Calculated properties

crystal, system, functional, remark, shortest bond from adsorbate O to surface Ta [Å]
"trifluoroacetylacetone (enol) adsorbed on bare cubic TaN(100), distorted", "molecular adsorption, coverage 0.65 nm⁻²", rev-vdW-DF2, "the thin slab distorts; the surface is metastable, as it has a lower form", 2.11
OH on clean Ta(110), "molecular adsorption, coverage 0.81 nm⁻²", rev-vdW-DF2, "at best metastable, as a reacted form is lower in r2SCAN+rVV10", 2.21